Computed values

rev-vdW-DF2 gives TaCl5 adsorbed on the CH3CH(CH2)CH3-precovered Al-terminated Al3Ta(110) surface (3.6 CH3CH(CH2)CH3/nm²) (supercell area of 1.4 nm²) (remark: the layer rearranges into a higher form than its reference, and a lower one may exist) a shortest Ta-Ta bond length at the adsorbate/surface interface of 2.93 angstrom, a shortest adsorbate-to-substrate Ta–Al bond distance of 3.10 angstrom, a shortest adsorbate-to-substrate Cl–Al bond distance of 2.30 angstrom and a r_max(Ta–Cl), adsorbate-internal bonds of 2.48 angstrom.